Computed values

Calculations on Si7C [P-43m] with Boltzmann transport with scattering in proportion to the density of states (r2SCAN's bands fitted to HSE06's, with spin-orbit coupling) yield a Seebeck coefficient S at 300 K and zero doping for a scattering rate proportional to the density of states of -334 μV/K, a thermoelectric power for 10²⁰ electrons/cm³ at 300 K assuming a relaxation time inversely proportional to the density of states of 5 μV/K and a thermopower at p = 10²⁰ cm⁻³ and T = 300 K with a scattering rate proportional to the density of states of 79 μV/K.
With Boltzmann transport with scattering in proportion to the density of states (r2SCAN's bands fitted to HSE06's, with spin-orbit coupling), we obtain for AgInTe$_2$ [R3m] (temperature: 300, bands: hse06) a Seebeck coefficient S at 300 K and zero doping for a scattering rate proportional to the density of states of -6 μV/K.
Calculations on La$_2$ScCu$_3$Sb$_4$ [I-42d] (temperature: 300, bands: hse06) with Boltzmann transport with scattering in proportion to the density of states (r2SCAN's bands fitted to HSE06's, with spin-orbit coupling) yield a Seebeck coefficient S at 300 K and zero doping for a scattering rate proportional to the density of states of -240 μV/K.
Calculations on TlSe-type InTe with Boltzmann transport with scattering in proportion to the density of states (r2SCAN's bands fitted to HSE06's, with spin-orbit coupling) yield a Seebeck coefficient S at 300 K and zero doping for a scattering rate proportional to the density of states of 62 μV/K, a thermoelectric power for 10²⁰ electrons/cm³ at 300 K assuming a relaxation time inversely proportional to the density of states of -61 μV/K and a thermopower at p = 10²⁰ cm⁻³ and T = 300 K with a scattering rate proportional to the density of states of 28 μV/K.
With Boltzmann transport with scattering in proportion to the density of states (r2SCAN's bands fitted to HSE06's, with spin-orbit coupling), we obtain for wurtzite HgTe a Seebeck coefficient S at 300 K and zero doping for a scattering rate proportional to the density of states of -88 μV/K and a thermopower at p = 10²⁰ cm⁻³ and T = 300 K with a scattering rate proportional to the density of states of 46 μV/K.